With rev-vdW-DF2, we obtain for niobium tungsten tin sulfide (NbW₂SnS₈) (P3m1, No. 156) a mean density of states in a window of roughly ±0.4 eV centred on E_F of 0.240 states/eV per atom. With PBEsol, we obtain for Al2AsSb (R-3m) (remark: without LO-TO splitting) an ω_max(Γ) of 296 1/cm. With HSE06, we obtain for a substitutional Mn impurity at the Cu site in copper mercury tin telluride (Cu₂HgSnTe₄) (I4̄2m, No. 121) (1-in-8 replacement) (remark: doubtful: it includes the strain energy of another functional's geometry) an energy of substitution of -0.2 eV. With HSE06, we obtain for a substitutional Ta impurity at the Nb site (15-fold site) in intermetallic Nb₆Zn₇ (R3̄m, No. 166) (1-in-24 replacement) an energy of substitution of 0.0 eV. Calculations on a (1 0 0)-oriented surface of BaAlSiF (P4/nmm, No. 129) (thickness t = 4.2 Å) with PBEsol yield an ionization potential (IP) of 3.8 eV. With PBEsol, we obtain for wolframite-type scandium tantalate a V/N of 12 A^3/atom. Calculations on a (1 0 0)-oriented surface of intermetallic Ta₂NbW₂Mo₄ (C2/m, No. 12) (thickness t = 6.4 Å) with PET-OMat-S (machine-learned potential) yield a surface energy γ of 3.1 J m⁻². Calculations on Fe substituting for Pd (site 1 of 5) in NbPd14Ag (P4/mmm) (1 in 28) with PBEsol yield an energy of substitution of -0.3 eV. With r2SCAN, we obtain for a substitutional Sn impurity at the Ge site in strontium gold copper germanide (SrAuCuGe₂) (I4̄m2, No. 119) (1-in-10 replacement) a mean density of states in a window of roughly ±0.4 eV centred on E_F of 0.316 states/eV per atom. Calculations on a thin (101̄0)-oriented layer of intermetallic Ag₅Al (~9 Å thick ({11-20} of the parent hexagonal lattice)) with vdW-DF3-opt1 yield a work function Φ of 4.6 eV. Calculations on La3AuGa2 (P4/mmm) with PBEsol yield a bulk elastic modulus of 62 GPa. With r2SCAN, we obtain for a (0 1 0)-oriented surface of magnesium zinc silicide (Mg₂ZnSi) (Amm2, No. 38) (thickness t = 5.8 Å) a work function Φ of 4.1 eV. Calculations on a thin (100)-oriented layer of PtSiS (≈9 Å thick, S → Se substitution at the outermost S sites) with r2SCAN yield a conduction band minimum below the vacuum level of 4.8 eV. Calculations on a substitutional Hg impurity at the Al site in L12 titanium trialuminide (Pm3̄m, No. 221) (1-in-24 replacement) with TM (remark: doubtful: it includes the strain energy of another functional's geometry) yield an energy of substitution of 0.4 eV. Calculations on intermetallic Mg₃La₃AuIn₂ (P6̄2m, No. 189) with HSE03 yield a calculated E_g of 0.0 eV. With rev-vdW-DF2, we obtain for palladium indium germanide (Pd₅In₂Ge) (Pbam, No. 55) a mean density of states in a window of roughly ±0.4 eV centred on E_F of 0.369 states/eV per atom.